Simulation summary

r²SCAN predicts that PbZrO<sub>3</sub> (lead zirconium oxide) [Pnma, no. 62] has a mean Bader charge (Pb) of 1.39 e, a mean Bader charge (Zr) of 2.67 e and a mean Bader charge (O) of -1.35 e.
r2SCAN+rVV10 predicts that CuPdS6 [P-1] has a states at the Fermi level of 0.24 per eV per atom.
r²SCAN gives ScZrF<sub>6</sub> [Fm-3m, no. 225] an interband ε2 (0.5 eV) of 0.04, an interband ε2 (0.75 eV) of 0.02, an interband ε2 (1 eV) of 0.63, an interband ε2 (1.25 eV) of 0.53, an interband ε2 (1.5 eV) of 0.13 and an interband ε2 (2 eV) of 0.00.
r²SCAN predicts that Th8In [I4/mmm] has an interband ε2 (3 eV) of 10 and an interband ε2 (5 eV) of 5.8.
HSE06 gives BaSr8As6 [R-3] a calculated least direct gap of 1.54 eV and a calculated band gap with spin-orbit coupling of 1.32 eV.
r²SCAN predicts that La<sub>2</sub>O<sub>2</sub>(CO<sub>3</sub>) (lanthanum dioxycarbonate) [Ama2, no. 40] has a field gradient Vzz (La) of -7.46 ×10²¹ V/m², a field gradient's asymmetry (La) of 0.31, a quadrupole coupling size (La) of 37.2 MHz, a highest NQR line (La) of 7.89 MHz, a field gradient Vzz (C) of 2.96 ×10²¹ V/m² and a field gradient's asymmetry (C) of 0.13.
r²SCAN gives Zr<sub>2</sub>Mo<sub>2</sub>C<sub>3</sub> [C2/m, no. 12] a field gradient Vzz (Zr) of 3.68 ×10²¹ V/m², a field gradient's asymmetry (Zr) of 0.46, a quadrupole coupling size (Zr) of 15.7 MHz, a highest NQR line (Zr) of 4.52 MHz, a field gradient Vzz (Mo) of -13.7 ×10²¹ V/m² and a field gradient's asymmetry (Mo) of 0.10.
r2SCAN shifted to the HSE06 gap gives Eu<sub>2</sub>SF<sub>2</sub> [P-3m1, no. 164] a refractive index at long wavelengths of 2.14, an electronic permittivity of 4.59, a refractive index at 589 nm of 2.50, a birefringence at long wavelengths of 0.002, a birefringence at 589 nm of 0.032 and an onset of direct absorption at 1 per μm of 2.30 eV.
r²SCAN predicts that Ca<sub>5</sub>InAl<sub>5</sub> [P-6m2, no. 187] (remark: metallic, and in good metals electrons carry most of the heat) has a bulk over shear modulus of 1.70, a longitudinal sound speed of 5.43 km/s, a transverse sound speed of 3.12 km/s, a mean sound speed of 3.46 km/s, a Debye temperature of 350 K and a minimum lattice thermal conductivity of 0.75 W/(m K).
r2SCAN+rVV10 gives PaOBrCl [R3m] an electrons per atom (filled shells, Br 4p) of 5.2, a band centre from the Fermi level (filled shells, Br 4p) of -4.06 eV, an electrons per atom (filled shells, Cl 3p) of 5.3 and a band centre from the Fermi level (filled shells, Cl 3p) of -4.72 eV.
r²SCAN gives Rh4Zn3Ga [P4/mmm] an absorption of a small sphere in water (400 to 700 nm) of 18 μm²/μm³ and an absorption of a small sphere in water (700 to 1350 nm) of 8.2 μm²/μm³.
r2SCAN+rVV10 gives CsSnBrCl<sub>2</sub> [I4/mcm, no. 140] a mean Bader charge (Cs) of 0.88 e, a mean Bader charge (Sn) of 1.29 e, a mean Bader charge (Br) of -0.69 e and a mean Bader charge (Cl) of -0.74 e.